We ran HSE06 on r2SCAN geometries on He_i at the C-terminated core of the 30° Shockley partial of a basal-plane dislocation in SiC [P6₃mc] (4H polytype, Burgers vector 1/3⟨1-100⟩, line along ⟨11-20⟩, glide plane (0001), core structure: glide set, with its core atoms paired along the line, one defect per 12.3 Å of line) (remark: not checked against measurements) and found that its thermodynamically stable defect charge state at the core, midgap Fermi level is 0.00 e and its most stable charge state in the bulk with the Fermi level at mid-gap is 0.00 e.

We ran HSE06 on r2SCAN geometries on substitutional N on the As site at the As-core 90° Shockley partial in GaAs [F4̄3m] (Burgers vector 1/6⟨112⟩, line along ⟨110⟩, glide plane (111), core structure: glide set, with the double-period reconstruction, one defect per 16.0 Å of line) (remark: not checked against measurements) and found that its thermodynamically stable defect charge state at the core, midgap Fermi level is 0.00 e, its most stable charge state in the bulk with the Fermi level at mid-gap is 0.00 e and its Fermi level above the bulk VBM at which the defect at the core changes between charge states 0 and -2 is 0.75 eV.